antiferrodistortive SrTiO$_3$, Hg on the Ti site, charge -1, spin 1/2, about C1 symmetry, nucleus: O with 1 Ti at 1.78 Å, 1 Hg at 2.24 Å and 3 Sr at 2.47 to 2.99 Å, 2.24 Å from the atom with the most spin | HSE (remark: this charge is never the stable one; some of the distortion may be the host's own) | smallest-magnitude principal value of the ¹⁷O hyperfine tensor 9.41 MHz | principal component of A(¹⁷O) with the second-largest magnitude 9.53 MHz | ¹⁷O HFC principal value A$_{ii}$ (greatest in magnitude) 11.0 MHz | core-polarization contribution to the ¹⁷O isotropic hyperfine coupling constant -0.71 MHz
hexagonal La$_2$O$_3$, complex of Ge on the La site and Ge on the La site, charge -1, spin 1/2, about C1 symmetry, nucleus: O with 4 La at 2.30 to 2.56 Å, part of the defect, 3.38 Å from the atom with the most spin | HSE (remark: this charge is never the stable one) | smallest-magnitude principal value of the ¹⁷O hyperfine tensor -0.08 MHz | principal component of A(¹⁷O) with the second-largest magnitude -0.10 MHz | ¹⁷O HFC principal value A$_{ii}$ (greatest in magnitude) -0.74 MHz | core-polarization contribution to the ¹⁷O isotropic hyperfine coupling constant 0.05 MHz
AlN, complex of Ge on the Al site and O on the N site, charge +1, spin 1/2, about Cs symmetry, nucleus: O with 3 Al at 1.83 to 1.84 Å, part of the defect, 2.48 Å from the atom with the most spin | HSE (remark: this charge is never the stable one) | smallest-magnitude principal value of the ¹⁷O hyperfine tensor -130 MHz | principal component of A(¹⁷O) with the second-largest magnitude -130 MHz | ¹⁷O HFC principal value A$_{ii}$ (greatest in magnitude) -200 MHz | core-polarization contribution to the ¹⁷O isotropic hyperfine coupling constant 17.3 MHz
hexagonal GeO$_2$, complex of Al on the Ge site and N on the O site, charge 0, spin 1, about C1 symmetry, nucleus: O with 1 Al at 1.71 Å and 1 Ge at 1.71 Å, 2.82 Å from the atom with the most spin | HSE | smallest-magnitude principal value of the ¹⁷O hyperfine tensor -1.09 MHz | principal component of A(¹⁷O) with the second-largest magnitude -1.40 MHz | ¹⁷O HFC principal value A$_{ii}$ (greatest in magnitude) -7.92 MHz | core-polarization contribution to the ¹⁷O isotropic hyperfine coupling constant 1.68 MHz
monoclinic ZrO$_2$, complex of Cl on the O site and Ga on the Zr site, charge +1, spin 1/2, on the O site with 3 Zr at a mean 2.09 Å, about C1 symmetry, nucleus: O with 1 Ga at 1.89 Å and 2 Zr at 2.10 to 2.13 Å, 2.72 Å from the atom with the most spin | HSE (remark: this charge is never the stable one) | smallest-magnitude principal value of the ¹⁷O hyperfine tensor 0.40 MHz | principal component of A(¹⁷O) with the second-largest magnitude 0.56 MHz | ¹⁷O HFC principal value A$_{ii}$ (greatest in magnitude) -12.1 MHz | core-polarization contribution to the ¹⁷O isotropic hyperfine coupling constant 3.29 MHz
β-Ga$_2$O$_3$ [C2/m], K on the Ga site, charge +2, spin 2, on the Ga site with 4 O at a mean 1.84 Å, about C1 symmetry, nucleus: O with 3 Ga at 2.00 to 2.04 Å and 1 K at 2.26 Å, 3.79 Å from the atom with the most spin | HSE (remark: a lower, rearranged state exists; the ground state is unsure) | smallest-magnitude principal value of the ¹⁷O hyperfine tensor 19.8 MHz | principal component of A(¹⁷O) with the second-largest magnitude 19.8 MHz | ¹⁷O HFC principal value A$_{ii}$ (greatest in magnitude) -72.3 MHz | core-polarization contribution to the ¹⁷O isotropic hyperfine coupling constant 26.2 MHz
baddeleyite-type HfO$_2$, complex of Mg on the Hf site and Sn on the Hf site, charge -1, spin 1/2, about C1 symmetry, nucleus: O with 2 Hf at 1.98 to 2.01 Å and 1 Mg at 2.13 Å, 2.73 Å from the atom with the most spin | HSE (remark: this charge is never the stable one) | smallest-magnitude principal value of the ¹⁷O hyperfine tensor 0.53 MHz | principal component of A(¹⁷O) with the second-largest magnitude 0.68 MHz | ¹⁷O HFC principal value A$_{ii}$ (greatest in magnitude) -16.4 MHz | core-polarization contribution to the ¹⁷O isotropic hyperfine coupling constant 4.53 MHz
corundum (Al$_2$O$_3$), complex of Ge on the Al site and Ge on the Al site, charge -1, spin 1/2, about C1 symmetry, nucleus: O with 3 Al at 1.81 to 1.97 Å and 1 Ge at 1.97 Å, 1.97 Å from the atom with the most spin | HSE (remark: this charge is never the stable one) | smallest-magnitude principal value of the ¹⁷O hyperfine tensor -93.2 MHz | principal component of A(¹⁷O) with the second-largest magnitude -93.5 MHz | ¹⁷O HFC principal value A$_{ii}$ (greatest in magnitude) -148 MHz | core-polarization contribution to the ¹⁷O isotropic hyperfine coupling constant 13.4 MHz
HfSiO4 [I41/amd], Mn on Hf's site, charge -1, spin 2, about C2v symmetry, nucleus: O with 1 Si at 1.63 Å, 1 Mn at 2.10 Å and 1 Hf at 2.21 Å, 2.1 Å from the atom with the most spin, mean of 2 alike | HSE | smallest-magnitude principal value of the ¹⁷O hyperfine tensor -6.88 MHz | principal component of A(¹⁷O) with the second-largest magnitude -8.03 MHz | ¹⁷O HFC principal value A$_{ii}$ (greatest in magnitude) -9.37 MHz | core-polarization contribution to the ¹⁷O isotropic hyperfine coupling constant 0.20 MHz
HfZrO$_4$ [Pc], complex of Sr on the Hf site and Sr on the Hf site, polar orthorhombic phase, Hf and Zr in alternate (001) planes, charge -1, spin 1/2, about C1 symmetry, nucleus: O with 1 O at 2.06 Å, 1 Hf at 2.11 Å, 1 Zr at 2.11 Å and 1 Sr at 2.28 Å, with the most spin | HSE (remark: this charge is never the stable one) | smallest-magnitude principal value of the ¹⁷O hyperfine tensor 31.6 MHz | principal component of A(¹⁷O) with the second-largest magnitude 32.6 MHz | ¹⁷O HFC principal value A$_{ii}$ (greatest in magnitude) -253 MHz | core-polarization contribution to the ¹⁷O isotropic hyperfine coupling constant 81.5 MHz
wurtzite ZnO [P63mc], Al on Zn's site next to Cu on Zn's site, charge +1, spin 1/2, about Cs symmetry, nucleus: O with 1 Cu at 1.92 Å and 3 Zn at 1.99 Å, 1.92 Å from the atom with the most spin | HSE | smallest-magnitude principal value of the ¹⁷O hyperfine tensor -20.9 MHz | principal component of A(¹⁷O) with the second-largest magnitude -21.0 MHz | ¹⁷O HFC principal value A$_{ii}$ (greatest in magnitude) -66.7 MHz | core-polarization contribution to the ¹⁷O isotropic hyperfine coupling constant 12.0 MHz
MgO, complex of Na on the Mg site and a missing O atom, charge 0, spin 1/2, about C4v symmetry, nucleus: O with 5 Mg at 2.02 to 2.11 Å and 1 Na at 2.21 Å, 4.8 Å from the atom with the most spin, mean of 4 alike | HSE | smallest-magnitude principal value of the ¹⁷O hyperfine tensor -6.89 MHz | principal component of A(¹⁷O) with the second-largest magnitude -6.90 MHz | ¹⁷O HFC principal value A$_{ii}$ (greatest in magnitude) -12.5 MHz | core-polarization contribution to the ¹⁷O isotropic hyperfine coupling constant 1.27 MHz
tetragonal rutile SnO$_2$, Ir on the Sn site, charge +1, spin 1, about D2h symmetry, nucleus: O with 1 Ir at 1.94 Å and 2 Sn at 2.15 Å, 1.94 Å from the atom with the most spin, mean of 2 alike | HSE | smallest-magnitude principal value of the ¹⁷O hyperfine tensor -1.39 MHz | principal component of A(¹⁷O) with the second-largest magnitude 8.16 MHz | ¹⁷O HFC principal value A$_{ii}$ (greatest in magnitude) -21.9 MHz | core-polarization contribution to the ¹⁷O isotropic hyperfine coupling constant 9.70 MHz
rutile (TiO$_2$), complex of Al on the Ti site and interstitial H, charge +1, spin 1/2, about C1 symmetry, nucleus: O with 2 Ti at 1.86 to 2.06 Å and 1 Al at 1.90 Å, 2.66 Å from the atom with the most spin | HSE | smallest-magnitude principal value of the ¹⁷O hyperfine tensor -1.31 MHz | principal component of A(¹⁷O) with the second-largest magnitude -1.59 MHz | ¹⁷O HFC principal value A$_{ii}$ (greatest in magnitude) -17.0 MHz | core-polarization contribution to the ¹⁷O isotropic hyperfine coupling constant 4.21 MHz
α-quartz SiO2 [P3221], P on Si's site next to Sn on Si's site, charge 0, spin 1/2, about C1 symmetry, nucleus: O with 1 Si at 1.59 Å and 1 Sn at 1.97 Å, 1.97 Å from the atom with the most spin | HSE | smallest-magnitude principal value of the ¹⁷O hyperfine tensor -48.5 MHz | principal component of A(¹⁷O) with the second-largest magnitude -48.6 MHz | ¹⁷O HFC principal value A$_{ii}$ (greatest in magnitude) -61.4 MHz | core-polarization contribution to the ¹⁷O isotropic hyperfine coupling constant 2.15 MHz